DFT results

1. orthorhombic YAl<sub>2</sub>N<sub>3</sub> (Cmc2<sub>1</sub>, orthorhombic): r2SCAN meta-GGA shear modulus of elasticity 82 GPa, modulus of elasticity 214 GPa
2. orthorhombic La<sub>3</sub>CuO<sub>2</sub>S<sub>3</sub> (Pnma, orthorhombic): r2SCAN meta-GGA shear modulus of elasticity 45 GPa, modulus of elasticity 116 GPa
3. tetragonal BaLaRuGeO (P4/nmm, tetragonal): r2SCAN meta-GGA shear modulus of elasticity 33 GPa, modulus of elasticity 86 GPa
4. Y2CuScO6 (P-1): r2SCAN meta-GGA shear modulus of elasticity 78 GPa, modulus of elasticity 202 GPa
5. NaRhSi2O6 (C2/c): r2SCAN meta-GGA shear modulus of elasticity 71.6 GPa, modulus of elasticity 183 GPa
6. rhombohedral RbRhTe<sub>2</sub> (R-3m, rhombohedral): r2SCAN meta-GGA shear modulus of elasticity 25 GPa, modulus of elasticity 62 GPa
7. cubic MnRhTe (F-43m, cubic): r2SCAN meta-GGA shear modulus of elasticity 30 GPa, modulus of elasticity 83 GPa
8. orthorhombic samarium tantalum oxynitride (SmTaON<sub>2</sub>) (P2<sub>1</sub>2<sub>1</sub>2<sub>1</sub>, orthorhombic): r2SCAN meta-GGA shear modulus of elasticity 118 GPa, modulus of elasticity 298 GPa
9. monoclinic hafnium germanate (HfGeO<sub>4</sub>) (P2<sub>1</sub>/c, monoclinic): r2SCAN meta-GGA shear modulus of elasticity 58 GPa, modulus of elasticity 155 GPa
10. rhombohedral Ni<sub>2</sub>GaGeSi<sub>2</sub> (R3m, rhombohedral): r2SCAN meta-GGA shear modulus of elasticity 62 GPa, modulus of elasticity 162 GPa
11. monoclinic Cu<sub>2</sub>Mg<sub>2</sub>PH<sub>4</sub>Cl<sub>7</sub> (Pc, monoclinic): r2SCAN meta-GGA shear modulus of elasticity 6 GPa, modulus of elasticity 16 GPa
12. Cu7InAl6O14 (P63/m): r2SCAN meta-GGA shear modulus of elasticity 78 GPa, modulus of elasticity 204 GPa
13. orthorhombic Sr<sub>29</sub>La<sub>2</sub>O<sub>32</sub> (Cmmm, orthorhombic): r2SCAN meta-GGA shear modulus of elasticity 56 GPa, modulus of elasticity 140 GPa
14. half-Heusler LiMgSb (F-43m): r2SCAN meta-GGA shear modulus of elasticity 29 GPa, modulus of elasticity 71 GPa
15. SrSn4As5 (I4/m): r2SCAN meta-GGA shear modulus of elasticity 24 GPa, modulus of elasticity 63 GPa
16. LiBiTeO6 (P42nm): r2SCAN+rVV10 shear modulus of elasticity 65 GPa, modulus of elasticity 167 GPa
17. inverse spinel dimagnesium titanate (Imma, orthorhombic): r2SCAN meta-GGA shear modulus of elasticity 79 GPa, modulus of elasticity 204 GPa
18. Sr2Ru3O8 (C2/m): r2SCAN meta-GGA shear modulus of elasticity 30 GPa, modulus of elasticity 85 GPa
19. InSbO4 (I41md): r2SCAN meta-GGA shear modulus of elasticity 75 GPa, modulus of elasticity 199 GPa
20. tetragonal Sc<sub>2</sub>Hf<sub>2</sub>N (P4/mmm, tetragonal): r2SCAN meta-GGA shear modulus of elasticity 50 GPa, modulus of elasticity 132 GPa
21. rhombohedral hydridosilsesquioxane (H<sub>2</sub>Si<sub>2</sub>O<sub>3</sub>) (R3m, rhombohedral): r2SCAN+D4 shear modulus of elasticity 17 GPa, modulus of elasticity 46 GPa
22. Ca2FeAlO6 (P21/c): r2SCAN+U shear modulus of elasticity 103 GPa, modulus of elasticity 259 GPa
23. triclinic Na<sub>4</sub>Ni<sub>7</sub>O<sub>16</sub> (P-1, triclinic): r2SCAN+U shear modulus of elasticity 45 GPa, modulus of elasticity 115 GPa
24. cubic Sr<sub>2</sub>P<sub>7</sub>I (P2<sub>1</sub>3, cubic): r2SCAN meta-GGA shear modulus of elasticity 11 GPa, modulus of elasticity 29 GPa
25. orthorhombic beryllium silicon nitride: r2SCAN meta-GGA shear modulus of elasticity 188 GPa, modulus of elasticity 446 GPa
26. tetragonal Na<sub>2</sub>Ni<sub>2</sub>Rh<sub>2</sub>AlSi<sub>3</sub> (P4mm, tetragonal): r2SCAN+rVV10 shear modulus of elasticity 40 GPa, modulus of elasticity 102 GPa
27. cubic nickel cobalt sulphide (NiCo<sub>2</sub>S<sub>4</sub>) (Fd-3m, cubic): r2SCAN meta-GGA shear modulus of elasticity 60 GPa, modulus of elasticity 158 GPa
28. WC-type tantalum monoarsenide: r2SCAN meta-GGA shear modulus of elasticity 114 GPa, modulus of elasticity 283 GPa
29. hexagonal NbSb (P6<sub>3</sub>/mmc, hexagonal): r2SCAN meta-GGA shear modulus of elasticity 65 GPa, modulus of elasticity 166 GPa
30. triclinic CsSe<sub>3</sub>S<sub>3</sub> (P-1, triclinic): r2SCAN+rVV10 shear modulus of elasticity 5 GPa, modulus of elasticity 12 GPa
31. orthorhombic La<sub>5</sub>Si<sub>4</sub> (Pnma, orthorhombic): r2SCAN meta-GGA shear modulus of elasticity 28 GPa, modulus of elasticity 71 GPa
32. ScSbO3 (Pnma): r2SCAN meta-GGA shear modulus of elasticity 71 GPa, modulus of elasticity 182 GPa